First-principles data

Within DFT (PBEsol), Hg₄SeTeS₂ in Pmm2 is found to have a formation energy of -0.15 eV per atom. Within rVV10, SnGe3SSe3 in Pm is found to have a calculated widest gap near the Fermi level of 0.699 eV and a calculated gap between filled and empty levels of 0.699 eV. Ag_Zn in ZnInGaTe₄ in I-4 (sublattice concentration 1/5) was studied in DFT (PBEsol), where its lattice constant a equals 5.978 Å, its lattice constant c equals 12.07 Å, its mean distance from the doped site to its 4 nearest neighbours equals 2.734 Å and its change in volume per atom equals -0.351 %. Within PBE+D3(BJ), the (1 1 0) facet of KF (potassium fluoride) in Fm-3m (16.9 Å slab) is found to have an ionization potential of 5.61 eV. Experiment gives KF (Fm-3m) an ionisation energy of 10.44 eV (photoelectric threshold).